DFT results

the reaction Mo(CH2CHCH2)Cp(CO)2* → Mo(CH2CCH2)Cp(CO)2* + H* on Mo(321) precovered with 1.8 CH2CHCH2 per nm², 1.67 nm² cell
functional: r2SCAN+rVV10//rev-vdW-DF2
remark: the same calculation in rev-vdW-DF2 missed its lab check on clean surfaces' barriers; the layer rearranges into a higher form than its reference, and a lower one may exist; the search may have missed a lower arrangement of the layer
apparent activation energy relative to the gas-phase reactant: -4.79 eV

reaction Ru(CH2CHCH2)2(cod)* → Ru(CH2CHCH2)(cod)* + CH2CHCH2* on Ru(0001) precovered with 1.9 CH2CHCH2 per nm², 1.59 nm² cell, cod: 1,5-cyclooctadiene
functional: r2SCAN+rVV10//rev-vdW-DF2
remark: the same calculation in rev-vdW-DF2 missed its lab check on clean surfaces' barriers; the path may rise further; a lower path may have been missed; any barrier to entering the layer is left out; only an estimate, as no saddle converged
apparent activation energy relative to the gas-phase reactant: -1.33 eV